Computed values

At the r2SCAN+rVV10 level, the reaction MoH2(PhEt)* + H2 → MoH2(H2)* + PhEt on Si(100)-(2×1), with one H on each dimer atom, carrying the product of Mo(PhEt)2 → Mo(PhEt)* + PhEt (with further changes of bonds) (1.18 nm² cell) (remark: a structure isn't fully relaxed; the precursor's own reaction is doubtful) shows a length of the new Mo-H bond in the product of 1.92 Å.